Calculated properties

Within ωB97M-V/SMD//B3LYP-D4, the second transition state in the aqueous cleavage of the In-O bond of In(OH)2(H2O)-OGa(OH)2(H2O) (a cluster model of an oxide of In, Ga, Zn or Sn, such as IGZO or ITO) by oxalic acid (3 further explicit waters, etchant at 1 mol/L, a path on which the metal first binds the new group; at this point: In-O forms) is found to have an In-O Wiberg bond order (bond to the leaving group) of 0.36, an IAO partial charge of the central In of 1.63 e, an IAO partial charge of the leaving oxygen atom of -0.85 e and a Wiberg bond order of the In–O bond being formed of 0.04. Within ωB97M-V/SMD//B3LYP-D4, TS1 (InF2(H2O)-OIn(OH)2(H2O) + H3PO4, In–O cleavage, In2O3 cluster model, aq.) (3 further explicit waters, etchant at 1 mol/L, a path on which the metal first binds the new group; at this point: In-O forms) is found to have an In-O Wiberg bond order (bond to the leaving group) of 0.43, an IAO partial charge of the central In of 1.68 e, an IAO partial charge of the leaving oxygen atom of -0.88 e and a Wiberg bond order of the In–O bond being formed of 0.08. Within ωB97M-V/SMD//B3LYP-D4, the intermediate (local minimum) of In-O bond breaking in InCl2(H2O)-OIn(OH)2(H2O) (In2O3 cluster model) by HF and H3O⁺ in water (3 further explicit waters, etchant at 1 mol/L, its parts already together, a path on which the metal first binds the new group; at this point: with the bond whole and a new group other than water on the metal) is found to have an In-O Wiberg bond order (bond to the leaving group) of 0.36, an IAO partial charge of the central In of 1.35 e, an IAO partial charge of the leaving oxygen atom of -0.90 e and a bond order (Wiberg) of the new In–F linkage of 0.35. Within ωB97M-V/SMD//B3LYP-D4, the second transition state in the aqueous cleavage of the In-O bond of In(OH)2(H2O)-OIn(OH)2(H2O) (a cluster model of In2O3) by oxalic acid (3 further explicit waters, etchant at 1 mol/L, a path on which the metal first binds the new group; at this point: In-O forms) is found to have an In-O Wiberg bond order (bond to the leaving group) of 0.40 and a Wiberg bond order of the In–O bond being formed of 0.08. Within ωB97M-V/SMD//B3LYP-D4, the first transition state in the aqueous cleavage of the In-O bond of In(OH)2(H2O)-OSi(OH)3 (a cluster model of a silicate of In) by H3PO4 (3 further explicit waters, etchant at 1 mol/L, a path on which the metal first binds the new group; at this point: In-O forms) is found to have an In-O Wiberg bond order (bond to the leaving group) of 0.47, an IAO partial charge of the central In of 1.56 e, an IAO partial charge of the leaving oxygen atom of -1.04 e and a Wiberg bond order of the In–O bond being formed of 0.15. Within ωB97M-V/SMD//B3LYP-D4, the first transition state in the aqueous cleavage of the In-O bond of In(OH)2(H2O)-OSi(OH)3 (a cluster model of a silicate of In) by HCl (3 further explicit waters, etchant at 1 mol/L, its parts already together, a path on which the metal first binds the new group; at this point: In-Cl forms) is found to have an In-O Wiberg bond order (bond to the leaving group) of 0.46, an IAO partial charge of the central In of 1.50 e, an IAO partial charge of the leaving oxygen atom of -1.04 e and a Wiberg bond order of the In–Cl bond being formed of 0.27.